RbK₂BiSe₃ in P2₁3 | HSE06 | calculated band gap 3.0 eV
tetragonal BaLaFe$_2$O$_6$ in P4/mmm | HSE06 | calculated band gap 0.0 eV
SrSnTa2O7 in I-4m2 | HSE06 | calculated band gap 1.4 eV
CsRbOsO4 in I-4 | HSE06 | calculated band gap 2.9 eV
rhombohedral RbKGa$_2$H$_8$ in R-3 | HSE06 | calculated band gap 6.1 eV
C4H6N11NaO2 in C2/c | HSE06 | calculated band gap 4.2 eV
monoclinic Cu$_2$Cd$_3$Cl$_8$ in C2/m | HSE06 | calculated band gap 3.2 eV
monoclinic YO(OH) (yttrium oxide hydroxide) in P2$_1$/m | HSE06 | calculated band gap 5.8 eV
RhCu5Zn2 in Pbam | r2SCAN | calculated band gap 0.0 eV
monoclinic Ca$_2$RhRuO$_6$ in P2$_1$/c | r2SCAN | calculated band gap 0.2 eV
C₁₂H₁₀AgN₃O₅ in C2 | HSE06 | calculated band gap 3.3 eV
rhombohedral Li$_3$Sc$_3$GeSe$_8$ in R-3m | HSE06 | calculated band gap 0.1 eV
triclinic Mn$_3$Cr$_2$Nb(PO$_4$)$_6$ in P1 | r²SCAN+U | calculated band gap 0.5 eV
trigonal K$_3$At$_2$Cl in P-3m1 | HSE06 | calculated band gap 4.0 eV
orthorhombic Zr$_2$Pt$_5$Si$_3$ in Cmc2$_1$ | r2SCAN | calculated band gap 0.0 eV
tetragonal BiAlSeCl$_4$ in I-4 | r²SCAN+rVV10 | calculated band gap 3.0 eV
rhombohedral Fe(H$_2$PO$_2$)$_3$ (iron(III) hypophosphite) in R-3 | HSE06 | calculated band gap 4.1 eV
Y7Au2S2 in Imm2 | r2SCAN | calculated band gap 0.0 eV
monoclinic SnGeF$_6$ in C2/m | r2SCAN | calculated band gap 4.7 eV
monoclinic Cu$_2$PdSe$_3$ in C2/m | HSE06 | calculated band gap 0.0 eV
Cu(O2)F in C2221 | HSE06 | calculated band gap 0.5 eV
monoclinic Ca$_2$ZrTiO$_6$ in P2$_1$/c | GW (G0W0@r²SCAN) | calculated band gap 5.0 eV
orthorhombic TlY$_2$PuO$_8$ in Cmmm | HSE06 | calculated band gap 2.9 eV
YAlH6 in R-3m | HSE06 | calculated band gap 3.1 eV